Calculated properties

wurtzite AlN (P63mc), Be on Al's site next to Sc on Al's site, charge 0, spin 1/2, about C1 symmetry, nucleus: Al with 4 N at 1.87 to 1.90 Å, 1.88 Å from the atom with the most spin, the higher in isotropic coupling's size of 2 such by DD-PBE0 on HSE06 geometries (remark: the isotropic part lacks core polarization) => ²⁷Al isotropic hyperfine coupling constant -27.5 MHz, ²⁷Al anisotropic hyperfine constant b (A∥ = a + 2b) 1.04 MHz
Rh (Fm3̄m), randomly distributed Zr_Rh substitutional defects, 2.9 defects per 100 lattice sites by r2SCAN on PBEsol geometries => N(EF) 1.1 states/(eV atom)
gaseous PdH(acac), name: (acetylacetonato)hydridopalladium by G0W0@ωB97X-D3(BJ)//ωB97X-D3(BJ) (remark: not checked against measurements) => binding energy of occupied level 1, counted from the highest, with levels of like energy grouped 8.6 eV, binding energy of occupied level 2, counted from the highest, with levels of like energy grouped 9.1 eV, binding energy of occupied level 3, counted from the highest, with levels of like energy grouped 9.8 eV, binding energy of occupied level 4, counted from the highest, with levels of like energy grouped 10.0 eV, binding energy of occupied level 5, counted from the highest, with levels of like energy grouped 10.3 eV, binding energy of occupied level 6, counted from the highest, with levels of like energy grouped 11.6 eV
reactant complex of the gas-phase ligand exchange Pt(CH3)2(cod) + Al(CH3)2Cl → Pt(CH3)(cod)Cl + Al(CH3)3, singlet; cod: 1,5-cyclooctadiene by ωB97M-V//ωB97X-D3(BJ) (remark: not checked against measurements) => H_rel (298 K, separated reactants as zero) -66.5 kJ/mol
amorphous oxide with a metal composition of In:Ga:Zn = 5:1:3, In atom (bonded to 5 O and 1 H; to 6 O without the defect; 1.99 Å from the defect) at an O vacancy holding two H (charge 0; as two H on metals; the missing O was bonded to 2 In, 1 Ga and 1 Zn; nearest metals Zn at 2.1 Å, Ga at 2.1 Å, In at 2.2 Å, In at 2.3 Å and In at 3.4 Å) by r2SCAN meta-GGA (remark: not checked against measurements; a learned potential made the glass; with the core hole its sign may differ) => initial-state In 1s core-level binding energy shift relative to the In average in the defect-free film -0.27 eV, In 1s binding energy shift in the initial-state approximation, relative to the same atom without the defect 0.07 eV
F-covered Si(110) with one adatom bound to each topmost Si, etch step Cl2(g) → Cl (on a further Si and its neighbour Si) + Cl (on the site's own Si), with the surface's Si-Si parted (the first reaction of Cl2 near the Si-Si chain bond of (*Si)(*SiF)2SiF), computational cell spanning 1.25 nm² in the surface plane by r2SCAN+rVV10 => change in outward dipole moment per cell from the initial surface to the transition state -0.66 e Å, change in outward dipole moment per cell from the initial surface to the adsorbed products 0.02 e Å
non-crystalline In-Ga oxide of metal composition In:Ga = 1:2, O atom (neighbours Ga at 1.85 Å (which has 4 O), In at 2.09 Å (6 O), In at 2.14 Å (5 O)), melt-quench model no. 1, without defects, 1 eV smearing, energy calibration from the experimental ZnO peak position by r2SCAN with a full core hole (remark: such values missed their lab check; a learned potential made the glass) => oxygen K-edge XAS onset (0.25 Mb cross-section threshold) 532.17 eV, O K-edge XAS intensity-weighted average energy (IWAE, 528–548 eV) 538.42 eV, O K-edge NEXAFS peak position (1st of 3) 533.5 eV, O K-edge photoabsorption peak location (no. 2 of 3) 537.0 eV, E_peak (O K-edge absorption, peak 3 of 3) 545.6 eV
diamond (C), point defect Pd_C, most stable geometry for each charge state by DD-r2SCAN => lowest of the three principal elastic dipole components, charge +1, Fermi level pinned to the VBM (positive = lattice dilation) 30.6 eV, intermediate principal component of the defect elastic dipole in charge state +1, Fermi energy at the valence-band maximum, positive for a defect that expands the host 30.6 eV, highest elastic dipole principal value for the defect with charge +1, Fermi level at the top of the valence band (expansion positive) 45.6 eV
a Si dangling bond (backed by three Si) near the interface of HfO2 on Si(001), 0.7 Å into the Si from interface 2, the lower (001) face of Si against HfO2, total charge 0, reaction: Si• + H2S → Si-SH + H by r2SCAN + harmonic transition-state theory (remark: one path at one site in one model; a route with other bond changes is lower; the released atom ends up bonded, not free; only H's modes are counted; no tunnelling; not checked against measurements) => reverse-rate isotope ratio, H over D, at T = 125 °C 2.0, reverse-rate isotope ratio, H over D, at T = 400 °C 1.6
fluorinated α-Al2O3(0001), with 15.3 bridging F per nm², then modified (O replaced by 2 F: 0.7 per nm²), recoil ejection of AlF from the surface, T = 0 K, supercell area 1.37 nm², outward normal recoil of the whole AlF species, with its Al atom 1.63 Å deeper than the topmost atom and 3 Al–F bonds to the surface by HSE06 on r2SCAN geometries (remark: not checked against measurements) => neutral AlF removal energy at frozen geometry 13.59 eV
oxidation of the Si–Si bond in the silicon cluster model SiHF₂-SiH₃ by ClO⁻ in aqueous solution, extra explicit H2O: 3, etchant: 1 mol/L, reaction type: multistep oxidation by DLPNO-CCSD(T)/CBS//B3LYP-D4 plus ωB97M-V/SMD solvation (remark: this method missed its lab check) => G(reactant complex) − G(separated reactants) at 25 °C 32.6 kJ/mol, relative Gibbs energy of intermediate 1 (adduct, 25 °C, separated reactants = 0) 27.0 kJ/mol, free energy of intermediate 2 (an adduct) with respect to the isolated reactants at 25 °C -13.0 kJ/mol, Gibbs energy of the third transition state relative to the separated reactants (Si-O forms, Si-Si breaks and O-Cl breaks, 25 °C) 7.1 kJ/mol, Gibbs free energy of the product complex relative to the separated reactants at 25 °C -503.8 kJ/mol
zinc-blende InP (F-43m), Ge on P's site, charge 0, spin 1/2, about C1 symmetry, nucleus: P with 4 In at 2.55 to 2.57 Å, 4.25 Å from the atom with the most spin by HSE06 hybrid DFT (remark: sensitive to the k-mesh) => net unpaired spin inside the atomic Voronoi polyhedron 0.045 electrons, local s-channel spin population (PAW-sphere projection) 0.001 electrons, p-projected spin magnetization within the atom's PAW sphere 0.026 electrons, d-projected spin magnetization within the atom's PAW sphere 0.001 electrons
reaction Ru(C2H5)Cp(CO)2(g) + 14 H2O(g) → Ru(s) + 7 CO2(g) + 2 CO(g) + 19 H2(g) by rev-vdW-DF2 (remark: this method missed its lab check, putting depositions too far uphill) => ΔE_elec of reaction 8.19 eV, reaction free energy ΔG(T = 200 °C, pi = 1 bar for each gas) -2.12 eV, reaction free energy ΔG(T = 300 °C, pi = 1 bar for each gas) -3.55 eV, reaction free energy ΔG(T = 400 °C, pi = 1 bar for each gas) -5.02 eV
amorphous oxide with a metal composition of In:Ga:Zn = 1:3:6, Ga atom (bonded to 4 O; 2.78 Å from the defect) at an O vacancy (charge +2; the missing O was bonded to 1 Ga and 2 Zn; nearest metals Zn at 1.8 Å, Ga at 2.4 Å, Zn at 2.5 Å, Zn at 2.7 Å and Ga at 2.8 Å) by HSE06 on r2SCAN geometries (remark: such values missed their lab check; a learned potential made the glass; includes a lasting rearrangement of the glass) => nuclear quadrupole coupling constant C_Q of ⁷¹Ga 12.3 MHz
Cu(iPr-amd) adsorbed on Al/Cu-terminated η2-CuAl(001) (axes b < c < a), iPr-amd: N,N'-diisopropylacetamidinate by detailed balance with unit sticking on RPBE//rev-vdW-DF2 (remark: the same calculation in rev-vdW-DF2 missed its lab check on binding energies) => log10 of the desorption rate constant in s⁻¹ at 200 °C -7.5, log10 of the desorption rate constant in s⁻¹ at 300 °C -2.8, log10 of the desorption rate constant in s⁻¹ at 400 °C 0.5
fluorinated bixbyite In2O3(111), with 3.4 F per nm², reaction In(NH2)2* + F* → In vacancy + InF(NH2)2(g) at a top In atom (originally bonded to 3 O and 3 F), 1.78 nm² cell by RPBE//r2SCAN+rVV10 (remark: not checked against measurements) => ΔE_des of the etch product 3.28 eV